Compound	Space group	Method	3p-projected electron count per P site in the occupied bands	Normalized first moment of the occupied P 3p projected density of states about the VBM [eV]	4p-projected electron count per Se site in the occupied bands	Normalized first moment of the occupied Se 4p projected density of states about the VBM [eV]	2p-projected electron count per F site in the occupied bands	Normalized first moment of the occupied F 2p projected density of states about the VBM [eV]
Li5PSe4F2	Amm2	r²SCAN	2.1	-4.81	4.7	-2.20	5.9	-4.74